Simulation summary

PtMg7Cu16Si8Se24S8 (No. 8) was studied in r2SCANh, where its computed band gap in the presence of spin-orbit coupling equals 0.75 eV, its volumetric mass density equals 4.65 g cm⁻³ and its energy relative to the most stable decomposition products equals 31 meV per atom.
SrBa2Cs2O4 (No. 156) was studied in G0W0@r2SCAN, where its computed G0W0 band gap equals 2.95 eV.
Within r2SCAN+rVV10, GaMg2LiTe4 (No. 7) is found to have a mean atomic volume of 31 A^3/atom.
Within r2SCAN meta-GGA, Ga2SeO6 (P42/mnm) is found to have a bulk modulus K of 216 GPa.
Within r2SCAN meta-GGA, Ga16BiAs15 (I-43m) is found to have a bulk modulus K of 70 GPa.
Within r2SCAN+rVV10, BiLi2Cs (No. 166) is found to have a volumetric mass density of 4.41 g cm⁻³, an energy relative to the most stable decomposition products of 6 meV per atom and a cohesive energy of the solid of 2.25 eV per atom.
NiO2 (No. 141) was studied in r2SCAN+U, where its mean atomic volume equals 10 A^3/atom.
ScZr2NbN4 (P63/mmc) was studied in r2SCAN meta-GGA, where its mean atomic volume equals 11 A^3/atom.
Within r2SCAN meta-GGA, Pt2B (No. 164) is found to have a formation energy of -0.2 eV per atom.
LuO2H (No. 62) was studied in HSE06 hybrid DFT, where its computed band gap E_g equals 6.1 eV.
Within r2SCAN meta-GGA, Pt4LaBa (No. 216) is found to have a net magnetization of 0.0 μB/atom.
Within r2SCAN+rVV10, the (01-12) Be3Ti surface (No. 166) is found to have a surface formation energy of 2.7 J/m^2.